1. trigonal FrK2H3(11-20) surface (P-3m1, No. 164), slab thickness = 8.3 Å: HSE03 calculated Eg 2.9 eV
2. Au2CuZn4 (R-3m), (0001) surface, 6.8 Å film: HSEsol calculated Eg 0.0 eV